We ran DFT (PBEsol) on a neutral Bi vacancy in scheelite-type bismuth orthoarsenate (24-atom supercell) and found that its mean radial displacement of the defect's first coordination shell (positive outward) is 0.065 Å and its largest atomic shift in the host crystal is 0.225 Å.
When a neutral Ge vacancy (site 1 of 3) in SnSi3CGe3 (R3m) (32-atom supercell) is calculated with DFT (PBE), the mean radial displacement of the defect's first coordination shell (positive outward) is -0.216 Å and the largest atomic shift in the host crystal is 0.217 Å.
When a neutral C vacancy (site 2 of 2) in tin monocarbide (SnC) (P63mc) (32-atom simulation cell, +0.8% equibiaxial strain parallel to (0001)) is calculated with DFT (PBEsol), the mean radial displacement of the defect's first coordination shell (positive outward) is -0.059 Å and the largest atomic shift in the host crystal is 0.126 Å.
When neutral antisite Te on the In sublattice (site 2 of 8) in In8TeSSe6 (P3m1) (48-atom supercell) is calculated with r2SCAN+D3(BJ), the mean radial displacement of the defect's first coordination shell (positive outward) is 0.209 Å and the largest atomic shift in the host crystal is 0.380 Å.
When a neutral Ge vacancy (site 1 of 2) in GeSi4 (Cm) (30-atom supercell) is calculated with DFT (PBEsol), the mean radial displacement of the defect's first coordination shell (positive outward) is -0.393 Å and the largest atomic shift in the host crystal is 0.645 Å.
We ran DFT (PBE) on a neutral Mg vacancy in Mg3ZnO4 (Pm-3m) (32-atom cell) and found that its mean radial displacement of the defect's first coordination shell (positive outward) is 0.121 Å and its largest atomic shift in the host crystal is 0.131 Å.
When a neutral Se vacancy in vanadium(IV) selenide (VSe2) (P-3m1) (24-atom supercell) is calculated with PBE+D3(BJ), the mean radial displacement of the defect's first coordination shell (positive outward) is 0.334 Å and the largest atomic shift in the host crystal is 0.380 Å.
When a neutral Sn-on-Cu antisite in SnCuPF (P4/mmm) (32-atom cell) is calculated with DFT (PBE), the mean radial displacement of the defect's first coordination shell (positive outward) is 0.307 Å and the largest atomic shift in the host crystal is 0.929 Å.
When a neutral P vacancy (site 2 of 2) in Al4P2AsSb (P1) (32-atom supercell) is calculated with DFT (PBE), the mean radial displacement of the defect's first coordination shell (positive outward) is -0.132 Å and the largest atomic shift in the host crystal is 0.852 Å.
We ran PBE+D3(BJ) on neutral antisite Se on the Te sublattice in Mo2S2SeTe (P3m1) (24-atom supercell) and found that its mean radial displacement of the defect's first coordination shell (positive outward) is -0.028 Å and its largest atomic shift in the host crystal is 0.028 Å.
When a neutral O vacancy (site 1 of 2) in Sc2InAlO6 (R3) (40-atom supercell) is calculated with r2SCAN meta-GGA, the mean radial displacement of the defect's first coordination shell (positive outward) is 0.031 Å and the largest atomic shift in the host crystal is 0.302 Å.
We ran DFT (PBEsol) on a neutral Ga-on-In antisite in InGa2As3 (Cm) (under +0.8% of biaxial strain in the (10-10) plane ({211} on the underlying cubic axes), 24-atom cell) and found that its mean radial displacement of the defect's first coordination shell (positive outward) is -0.120 Å and its largest atomic shift in the host crystal is 0.143 Å.
We ran r2SCAN meta-GGA on a neutral Hf vacancy in HfZrTiN3 (P3m1) (24-atom supercell) and found that its mean radial displacement of the defect's first coordination shell (positive outward) is 0.107 Å and its largest atomic shift in the host crystal is 0.136 Å.
We ran r2SCAN meta-GGA on a neutral As vacancy in CaAuAs (P63/mmc) (24-atom cell) and found that its mean radial displacement of the defect's first coordination shell (positive outward) is -0.173 Å and its largest atomic shift in the host crystal is 0.173 Å.
We ran rVV10 on a neutral C vacancy (site 2 of 2) in graphite (C) (P63/mmc) (48-atom cell) and found that its mean radial displacement of the defect's first coordination shell (positive outward) is 0.029 Å and its largest atomic shift in the host crystal is 0.034 Å.
When a neutral Te vacancy in α-molybdenum(IV) telluride (24-atom supercell) is calculated with rev-vdW-DF2, the mean radial displacement of the defect's first coordination shell (positive outward) is -0.082 Å and the largest atomic shift in the host crystal is 0.101 Å.